Computed values

The (11-20) surface of Zr2TiN (space group P63/mmc) (6.3 Å film) was studied in HISS (remark: doubtful: it includes the strain energy of another functional's geometry), where its surface energy γ equals 2.2 J m-2.

Within r2SCAN, the (100) surface of AgIn8 (space group I4/mmm) (4.9 Å film) is found to have a surface energy γ of 0.5 J m-2.

The (100) surface of Ca2SnO4 (space group Pbam) (5.7 Å film) was studied in optB88-vdW (remark: doubtful: it includes the strain energy of another functional's geometry), where its surface energy γ equals 1.9 J m-2.

the (010) MgRh₃In₂ surface (space group Cmmm) (13.4 Å film) was studied in LDA (remark: doubtful: it includes the strain energy of another functional's geometry), where its surface energy γ equals 1.8 J m-2.